Calculations on gaseous Ta(CH3)(NH2)2Cl2 with ωB97X-D3(BJ) yield an electric dipole moment of 0.95 D.
Calculations on gaseous Nb(CH3C(O)O)Cl4 with ωB97X-D3(BJ) yield an electric dipole moment of 3.07 D.
With ωB97M-V without VV10//ωB97X-D3(BJ), we obtain for gaseous Fe(CO)4(N2) (name: tetracarbonyl(dinitrogen)iron) an electric dipole moment of 1.14 D.
Calculations on gaseous La(thd)3(bipy) (of the crystal in space group P$\bar{1}$, Z = 2 (primitive cell), hypothetical packing adopted from the Dy analogue) with rev-vdW-DF2 yield an electric dipole moment of 6.49 D, a lowest vibrational frequency in the harmonic approximation of 8 cm⁻¹, a mean distance between bonded lanthanum and oxygen atoms of 2.446 angstrom and a mean distance between bonded lanthanum and nitrogen atoms of 2.745 angstrom.
With ωB97X-D3(BJ), we obtain for gaseous Mo(cyclo[C(CH2)CHCHCHCHCH])(PhMe) an electric dipole moment of 2.68 D.
With ωB97X-D3(BJ), we obtain for gaseous SiH2ISiCl3 an electric dipole moment of 1.24 D.
With ωB97X-D3(BJ), we obtain for gaseous Pt(MeCp)(NH2)3 (remark: a ground state's spin is unsure) an electric dipole moment of 3.09 D.
With rev-vdW-DF2, we obtain for gaseous Hf(C5H9N2)4 (C5H9N2 has SMILES CC(=N)C=C(C)[NH-]) (of the crystal in space group P21/c, Z = 8 (primitive cell), hypothetical packing adopted from the Zr analogue) an electric dipole moment of 0.00 D and a mean distance between bonded hafnium and nitrogen atoms of 2.277 angstrom.
With ωB97X-D3(BJ), we obtain for gaseous Rh(CH2CHCH2)(NH2)2(CO)2 (remark: a species has a lower, rearranged form) an electric dipole moment of 2.28 D.
With ωB97X-D3(BJ), we obtain for gaseous SiH2IOC(CF3)(CHC(CF3)(O)) an electric dipole moment of 1.01 D.
Calculations on gaseous TaH4F with ωB97X-D3(BJ) yield an electric dipole moment of 1.21 D.
Calculations on gaseous Pt(cod)I2 (cod: 1,5-cyclooctadiene) with ωB97X-D3(BJ) yield an electric dipole moment of 8.47 D.
With rev-vdW-DF2, we obtain for gaseous Al2(tBu)4(CH5N2)2 (CH5N2 has SMILES CN[NH-]) (of the crystal in space group P21/c, Z = 4 (primitive cell), hypothetical packing adopted from the Ga analogue) an electric dipole moment of 0.00 D, a mean distance between bonded aluminum and carbon atoms of 2.026 angstrom and a mean distance between bonded aluminum and nitrogen atoms of 1.999 angstrom.
With rev-vdW-DF2, we obtain for gaseous AlC8H23Si2, the monomer of Al3(CH2SiMe3)6H3 (CH2SiMe3 has SMILES C[Si](C)(C)[CH2-]) (of the crystal in space group P21/c, Z = 4 (primitive cell), ordered model of a disordered structure) an electric dipole moment of 0.84 D.
Calculations on gaseous MoH(OSi(NH2)3)F4 with ωB97X-D3(BJ) yield an electric dipole moment of 6.17 D.